Computed values

Crystal, Case, Method, Result
gaseous NbI, name: niobium monoiodide, ωB97X-D3(BJ), Hirshfeld charge q(Nb) 0.24 e; Hirshfeld charge q(I) -0.24 e; Hirshfeld spin on Nb 3.90; Hirshfeld spin on I 0.10
gaseous Nb(OMe)⁻, "quartet, anion of: methoxoniobium", ωB97X-D3(BJ), Hirshfeld charge q(Nb) -0.60 e; Hirshfeld charge of the OMe group -0.40 e; Hirshfeld spin on Nb 2.92; integrated spin density on the MeO moiety (Hirshfeld partitioning) 0.07